orthorhombic Au2 Co1 Cu1 Sn2 (#71), +0.75% uniaxial strain along [100]; GGA-PBEsol (remark: not the ground state); density of states within about 0.2 eV of the Fermi level 0.640 states/eV per atom; spin polarisation near the Fermi level -34.58 %; largest spin moment on one atom 0.921 μB; energy relative to the unstrained cell 0.274 meV/atom; uniaxial stress, positive in tension 0.640 GPa
orthorhombic Co1 Ge2 Ir1 (#31), +2% uniaxial strain along [010], other dimensions held; DFT-LDA; density of states within about 0.2 eV of the Fermi level 0.751 states/eV per atom
monoclinic Al2 Co1 Ni1 (#8); HSEsol; density of states within about 0.2 eV of the Fermi level 0.328 states/eV per atom; mean Fermi velocity 5.312 10⁵ m/s
tetragonal Co2 Si3 Ta1 (#115); LDA (VWN); density of states within about 0.2 eV of the Fermi level 0.414 states/eV per atom
tetragonal Cu1 Sn1 Sr1 (#129); DFT-LDA; density of states within about 0.2 eV of the Fermi level 0.492 states/eV per atom
orthorhombic Nb1 W1 (#67); r²SCAN+D3(BJ); density of states within about 0.2 eV of the Fermi level 0.628 states/eV per atom; mean Fermi velocity 6.161 10⁵ m/s; Drude plasma energy (mean over directions) 7.221 eV; resistivity times mean free path, ρλ (mean over directions) 7.590 10⁻¹⁶ Ω m²; energy relative to the Cmmm structure 5.66 meV/atom
orthorhombic C1 Mo1 N1 Ru1 (#38); HISS; density of states within about 0.2 eV of the Fermi level 0.273 states/eV per atom
hexagonal Al1 Si1 Ti1 (#189); r²SCAN+SOC; density of states within about 0.2 eV of the Fermi level 0.776 states/eV per atom
tetragonal Al1 Cu1 V2 (#139); r2SCAN meta-GGA; density of states within about 0.2 eV of the Fermi level 0.666 states/eV per atom; mean Fermi velocity 3.761 10⁵ m/s; Drude plasma energy (mean over directions) 4.944 eV; Drude plasma energy (in the basal plane) 5.595 eV; Drude plasma energy (along c) 3.274 eV; resistivity times mean free path, ρλ (mean over directions) 9.270 10⁻¹⁶ Ω m²
orthorhombic Ce2 Ru2 Zn1 (#71), on the lattice of La2Ru2Zn; vdW-DF-cx; density of states within about 0.2 eV of the Fermi level 2.002 states/eV per atom
cubic perovskite BaMoO3 (Pm-3m); HSE06 hybrid DFT; density of states within about 0.2 eV of the Fermi level 0.318 states/eV per atom
orthorhombic Bi1 Ca2 Sb2 (#71), -2.4% biaxial strain in the (100) plane; GGA-PBEsol; density of states within about 0.2 eV of the Fermi level 0.397 states/eV per atom; energy relative to the unstrained cell 6.713 meV/atom; mean in-plane stress, positive in tension -1.527 GPa
tetragonal Ga4 Pd3 Y1 (#123); GGA-PBEsol; density of states within about 0.2 eV of the Fermi level 0.472 states/eV per atom
trigonal Co1 Cu1 Ni1 Sn2 (#156), +2% biaxial strain in the (11-20) plane, other dimensions held; vdW-DF-cx; density of states within about 0.2 eV of the Fermi level 0.642 states/eV per atom; energy relative to the unstrained cell 11.93 meV/atom; mean in-plane stress, positive in tension 5.407 GPa
tetragonal Ge2 Ni3 Pd1 (#99); WC; density of states within about 0.2 eV of the Fermi level 0.211 states/eV per atom
cubic Nb1 Ti1 V1 W1 (#216), at 6 GPa; HSEsol+SOC; density of states within about 0.2 eV of the Fermi level 1.210 states/eV per atom; mean Fermi velocity 4.829 10⁵ m/s